gaseous FeF(CO)⁻, triplet, anion of: carbonylfluoroiron | ωB97X-D3(BJ) | Hirshfeld charge on the Fe atom -0.10 e | Hirshfeld charge on the F atom -0.43 e | Hirshfeld charge on the carbonyl ligand -0.47 e | Hirshfeld spin population on the Fe atom 2.56 | Hirshfeld spin population on the F atom 0.04 | Hirshfeld spin population on the carbonyl ligand -0.59
the reaction SiOC(CH3)(CHC(CH3)(O))* → acac* + Si* on Ni/Si-terminated NiSi(010) (axes b < a < c), acac: acetylacetonate | rev-vdW-DF2 (remark: this method missed its lab check) | activation barrier from the adsorbed reactant 0.90 eV
mono-H-terminated Si(100)-(2×1) (one H bonded to each dimer atom), etch step (*Si)2(*SiH)SiH + HF(g) → (*Si)2(*SiH)SiF + H2(g) (HF replacing H), 1.18 nm² surface cell | r2SCAN+rVV10 | length of the new Si-F bond in the product 1.61 Å
intermediate complex in the ligand exchange HfCl$_{4}$ + AlH$_{3}$ → HfHCl$_{3}$ + AlH$_{2}$Cl in the gas phase, on the singlet surface, new bonds made with the old ones still present | ωB97X-D3(BJ) | Al-Cl distance (bond that the reaction forms) 2.20 Å | Al-Cl Mayer bond order (bond that the reaction forms) 0.84
Cu$_{4}$La$_{3}$P$_{4}$O$_{2}$ in I4/mmm, geometry optimized at the r²SCAN level | HSE06 + Boltzmann transport with a constant mean free path (remark: not checked against measurements) | transverse orbital magnetoresistance Δρ/ρ (averaged over three axes, with field times mean free path at 100 T nm) 1.1 % | transverse orbital magnetoresistance Δρ/ρ (averaged over three axes, with field times mean free path at 1000 T nm) 49 % | longitudinal orbital magnetoresistance Δρ/ρ (averaged over three axes, with field times mean free path at 100 T nm) 0.41 % | longitudinal orbital magnetoresistance Δρ/ρ (averaged over three axes, with field times mean free path at 1000 T nm) 7.0 %
CH$_{2}$C(C)C(C)CH$_{2}$* dissociation to 2 CH$_{2}$CC* on Ru(10$\bar{1}$5) | rev-vdW-DF2 (remark: this method missed its lab check) | activation barrier from the adsorbed reactant 0.89 eV
amorphous phase of In-Ga-Zn-O with 2:1:1 cation stoichiometry, Ga atom (bonded to 5 O; 3.88 Å from the defect) at an O vacancy holding one H (charge -1; as H on metal; the missing O was bonded to 1 In, 1 Ga and 2 Zn; nearest metals In at 1.8 Å, Zn at 2.0 Å, Zn at 2.3 Å, Ga at 2.7 Å and Ga at 3.5 Å) | LAK on r2SCAN geometries (remark: such values missed their lab check; a learned potential made the glass; it may ionize in a larger cell; metals trap two of the electrons, and in HSE06 such forms are almost never as stable as charge +1) | quadrupole coupling C_Q of ⁷¹Ga -13.6 MHz
polar dissociation of an isolated MnOBr molecule to MnO⁺ and Br⁻ by electron impact | PBE0-D3(BJ)//ωB97X-D3(BJ) (remark: not checked against measurements) | thermochemical threshold energy at 0 K 8.51 eV
one Na adatom on free-standing monolayer h-BN with a four-atom hole (one N and its three neighbours) whose 6 rim atoms each carry one H | RPBE on r2SCAN+rVV10 geometries (remark: the same calculation in r2SCAN+rVV10 missed its lab check) | binding energy (at its deepest site, against the free atom, positive if bound) -0.02 eV | energy relative to the free atom (at the transition state for passing through) 1.28 eV | energy relative to an adatom on the pristine sheet (at its deepest site) 0.00 eV | energy relative to an adatom on the pristine sheet (at the transition state for passing through) 1.25 eV
reaction MoN* → Mo* + N* on Mo/N-terminated β-Mo2N(001) | RPBE//rev-vdW-DF2 (remark: the saddle has no imaginary mode on a rigid slab; the barrier may be too low, as DFT didn't follow the whole path) | activation barrier from the adsorbed reactant 1.15 eV
isolated neutral F–Ar atom pair, most stable electronic state found within the spin-unrestricted approach | scalar-relativistic r2SCAN | expectation value of S² (0.35 Å apart) 0.77 | expectation value of S² (0.4 Å apart) 0.79 | expectation value of S² (0.45 Å apart) 0.75 | expectation value of S² (0.5 Å apart) 0.75 | expectation value of S² (0.6 Å apart) 0.75 | expectation value of S² (0.7 Å apart) 0.75
N-for-O substitution in amorphous Ga-Zn oxide with 1 Ga to every 5 Zn, O site, host d(O–Zn) = 1.82, 2.05, 2.12, 2.18 Å, E$_{F}$ = E$_{CBM}$, μ = ½E(N$_{2}$) and ½E(O$_{2}$) | r²SCAN (remark: a learned potential made the glass; not checked against measurements, and a related check on crystals missed; one site in one model) | formation energy (charge -1) 3.66 eV